Computed values

Task: estimate the r2SCAN meta-GGA result for Li3Tm3ZrSe8 in R-3m.
Answer: distance to the next valence band 0.00 eV

Task: estimate the r2SCAN meta-GGA result for monoclinic Y₂SiS₅ in P2₁/c.
Answer: elastic constant (C11) 102 GPa, elastic constant (C12) 61.7 GPa, elastic constant (C13) 41.5 GPa, elastic constant (C22) 127 GPa, elastic constant (C23) 37.8 GPa and elastic constant (C33) 116 GPa

Task: estimate the r2SCAN meta-GGA result for cubic GaAuPdTi in F4̄3m.
Answer: interband ε2 (0.5 eV) 22, interband ε2 (0.75 eV) 35, interband ε2 (1 eV) 35, interband ε2 (1.25 eV) 20, interband ε2 (1.5 eV) 14 and interband ε2 (2 eV) 13

Q: What does r2SCAN meta-GGA give for orthorhombic FeTa₄C₂ in Cmcm?
A: The nearest neighbours (Ta–C) is 2.17 Å and the nearest neighbours (Ta–Fe) is 2.49 Å.

Task: estimate the r²SCAN+U shifted to the HSE06 gap result for PrMn2O5 in Pbam (remark: 4f levels left out).
Answer: onset of direct absorption at 1 per μm 3.35 eV, theoretical onset above band gap 0.23 eV, onset of direct absorption at 10 per μm 3.72 eV, direct absorption at 589 nm 0.00 per μm and efficiency of an ideal solar cell 0.5 μm thick by direct absorption 2.2 %

Task: estimate the r2SCAN meta-GGA result for orthorhombic Al₂NiS₄ in Imma.
Answer: net moment 0.0 μB/atom

Q: What does r2SCAN meta-GGA give for orthorhombic MgLiGe in Pmmn?
A: The field gradient Vzz (Li) is -0.07 ×10²¹ V/m², the field gradient's asymmetry (Li) is 0.57, the quadrupole coupling size (Li) is 0.066 MHz, the highest NQR line (Li) is 0.035 MHz, the field gradient Vzz (Mg) is 0.36 ×10²¹ V/m² and the field gradient's asymmetry (Mg) is 0.74.

As measured, ZnSeO3 (phase not stated) has a formation enthalpy of -155.9 kcal/mol (298 K).
Q: What does r2SCAN meta-GGA give for monoclinic ZnSeO₃ in P2₁/c?
A: The energy of formation is -1.2 eV/atom.

Q: What does r2SCAN meta-GGA give for the 119Sn Mössbauer effect in cubic SnCoFe₂ in F4̄3m?
A: The isomer shift against CaSnO3 or SnO2 (Sn) is 1.27 mm/s and the quadrupole splitting (Sn) is 0.00 mm/s.

Q: What does r²SCAN shifted to the HSE06 gap give for monoclinic AcK₂RbF₆ in C2/m?
A: The refractive index at long wavelengths is 1.40, the electronic permittivity is 1.96, the refractive index at 589 nm is 1.41, the birefringence at long wavelengths is 0.006, the birefringence at 589 nm is 0.006 and the Abbe number is 90.

Q: What does r2SCAN meta-GGA give for Ba8Sr2Au in C2/m?
A: The mean Bader basin volume (Ba) is 58.6 Å³, the mean Bader basin volume (Sr) is 70.2 Å³ and the mean Bader basin volume (Au) is 49.2 Å³.

Task: estimate the HSE06 hybrid DFT result for MnNiDy₂O₆ double perovskite (remark: 4f moments left out).
Answer: sizes of the largest moments within atomic spheres (Mn) 2.70 μB and sizes of the largest moments within atomic spheres (Ni) 1.67 μB

Q: What does r2SCAN meta-GGA give for orthorhombic GaZnLa₄N in Cmcm?
A: The permittivity at 633 nm (ε1) is -0.07 and the permittivity at 633 nm (ε2) is 19.

Q: What does r2SCAN meta-GGA give for tetragonal AgPd₅Mg₄ in P4/mmm?
A: The permittivity at 633 nm (ε1) is -8.9 and the permittivity at 633 nm (ε2) is 12.

Task: estimate the r2SCAN meta-GGA result for orthorhombic Cu₄Dy₃Si₄ in Immm.
Answer: bulk modulus 116 GPa

Task: estimate the r2SCAN meta-GGA result for orthorhombic ZnAu₂Y₆ in Immm.
Answer: energy of formation -0.5 eV/atom

Q: What does r2SCAN meta-GGA give for Sc2Ru2C3 in C2/m?
A: The interband ε2 (0.5 eV) is 64, the interband ε2 (0.75 eV) is 41, the interband ε2 (1 eV) is 33, the interband ε2 (1.25 eV) is 24, the interband ε2 (1.5 eV) is 19 and the interband ε2 (2 eV) is 17.

Task: estimate the r2SCAN meta-GGA result for triclinic Cu₆OF₁₁ in P1.
Answer: effective density of valence states at 300 K 2.2e+20 per cm³, distance to the next valence band of its spin 0.12 eV and distance to the valence top of the other spin 0.08 eV

Task: estimate the r²SCAN+rVV10 result for orthorhombic Sr₂SiSe₄ in Pnma.
Answer: mean Bader basin volume (Sr) 20.3 Å³, mean Bader basin volume (Si) 8.4 Å³ and mean Bader basin volume (Se) 42.2 Å³

Task: estimate the r²SCAN+rVV10 result for orthorhombic CoSeI in Pmmn.
Answer: states at the Fermi level per eV per atom of its element (Co 3d) 0.42, states at the Fermi level per eV per atom of its element (Se 4p) 0.16 and states at the Fermi level per eV per atom of its element (I 5p) 0.22

Q: What does r2SCAN meta-GGA give for monoclinic Tc₆Rb₄S₁₃ in C2/c?
A: The bulk over shear modulus is 2.37, the longitudinal sound speed is 3.37 km/s, the transverse sound speed is 1.75 km/s, the mean sound speed is 1.96 km/s, the Debye temperature is 200 K and the minimum lattice thermal conductivity is 0.45 W/(m K).

Q: What does r2SCAN meta-GGA give for orthorhombic PtNiSc₂ in Amm2?
A: The interband ε2 (3 eV) is 12 and the interband ε2 (5 eV) is 9.9.

When RuSe2 (Pa-3) is measured, the formation enthalpy is -175.3 kJ/mol (298 K).
Task: estimate the r2SCAN meta-GGA result for orthorhombic RuSe₂ in Pnnm.
Answer: energy of formation -0.5 eV/atom

Task: estimate the r²SCAN+U+rVV10 result for trigonal ZrMnI₆ in P3̄1c.
Answer: net moment 0.0 μB/atom